DFT (r2SCAN) predicts that BaIn$_4$Ir (Pmma) has a volume-specific absorption cross-section σ$_{abs}$/V of a small sphere in H₂O (400–700 nm) of 15 μm²/μm³ and a volume-specific absorption cross-section σ$_{abs}$/V of a small sphere in H₂O (700–1350 nm) of 3.7 μm²/μm³.
DFT (r2SCAN) predicts that Al$_2$Ni$_4$Y$_3$ (C2/m) has a volume-specific absorption cross-section σ$_{abs}$/V of a small sphere in H₂O (400–700 nm) of 20 μm²/μm³ and a volume-specific absorption cross-section σ$_{abs}$/V of a small sphere in H₂O (700–1350 nm) of 5.9 μm²/μm³.
DFT (r2SCAN) predicts that Ca2Zn2Ga (C2/m) has a volume-specific absorption cross-section σ$_{abs}$/V of a small sphere in H₂O (400–700 nm) of 25 μm²/μm³ and a volume-specific absorption cross-section σ$_{abs}$/V of a small sphere in H₂O (700–1350 nm) of 5.6 μm²/μm³.
DFT (r2SCAN) gives CuLaPdSn$_2$ (P2$_1$/m) a volume-specific absorption cross-section σ$_{abs}$/V of a small sphere in H₂O (400–700 nm) of 19 μm²/μm³ and a volume-specific absorption cross-section σ$_{abs}$/V of a small sphere in H₂O (700–1350 nm) of 8.2 μm²/μm³.
DFT (r2SCAN) predicts that AuGe$_5$Se$_4$ (I4/mmm) has a volume-specific absorption cross-section σ$_{abs}$/V of a small sphere in H₂O (400–700 nm) of 8.2 μm²/μm³ and a volume-specific absorption cross-section σ$_{abs}$/V of a small sphere in H₂O (700–1350 nm) of 2.4 μm²/μm³.
r2SCAN+rVV10 predicts that AuBa$_2$Bi$_2$ (C2/m) has a volume-specific absorption cross-section σ$_{abs}$/V of a small sphere in H₂O (400–700 nm) of 15 μm²/μm³ and a volume-specific absorption cross-section σ$_{abs}$/V of a small sphere in H₂O (700–1350 nm) of 3.5 μm²/μm³.
DFT (r2SCAN) predicts that Al$_4$LaY (F$\bar{4}$3m) has a volume-specific absorption cross-section σ$_{abs}$/V of a small sphere in H₂O (400–700 nm) of 13 μm²/μm³ and a volume-specific absorption cross-section σ$_{abs}$/V of a small sphere in H₂O (700–1350 nm) of 3.7 μm²/μm³.
DFT (r2SCAN) predicts that CuAu2Zn6 (C2/m) has a volume-specific absorption cross-section σ$_{abs}$/V of a small sphere in H₂O (400–700 nm) of 12 μm²/μm³ and a volume-specific absorption cross-section σ$_{abs}$/V of a small sphere in H₂O (700–1350 nm) of 2.4 μm²/μm³.
DFT (r2SCAN) predicts that AgAl$_3$Ca$_3$Ge$_2$ (P$\bar{6}$2m) has a volume-specific absorption cross-section σ$_{abs}$/V of a small sphere in H₂O (400–700 nm) of 13 μm²/μm³ and a volume-specific absorption cross-section σ$_{abs}$/V of a small sphere in H₂O (700–1350 nm) of 3.7 μm²/μm³.
DFT (r2SCAN) predicts that Mg5Zn4 (P63/mcm) has a volume-specific absorption cross-section σ$_{abs}$/V of a small sphere in H₂O (400–700 nm) of 5.9 μm²/μm³ and a volume-specific absorption cross-section σ$_{abs}$/V of a small sphere in H₂O (700–1350 nm) of 1.2 μm²/μm³.
DFT (r2SCAN) gives In$_2$La$_4$O (I4/mmm) a volume-specific absorption cross-section σ$_{abs}$/V of a small sphere in H₂O (400–700 nm) of 24 μm²/μm³ and a volume-specific absorption cross-section σ$_{abs}$/V of a small sphere in H₂O (700–1350 nm) of 6.9 μm²/μm³.
DFT (r2SCAN) predicts that CCl$_6$Sc$_4$ (Pbam) has a volume-specific absorption cross-section σ$_{abs}$/V of a small sphere in H₂O (400–700 nm) of 15 μm²/μm³ and a volume-specific absorption cross-section σ$_{abs}$/V of a small sphere in H₂O (700–1350 nm) of 9.1 μm²/μm³.